Within SCAN+rVV10, the (10$\bar{1}$0) hexagonal Ca$_3$Ag$_3$AsSb$_2$ surface in P$\bar{6}$2m, #189 (19.0 Å film) is found to have a surface formation energy of 1.00 J m-2.
Within AM05, the (110) tetragonal zirconium germanate surface in I4$_1$/amd, #141 (9.5 Å film) (remark: doubtful: it includes the strain energy of another functional's geometry) is found to have a surface formation energy of 1.06 J m-2.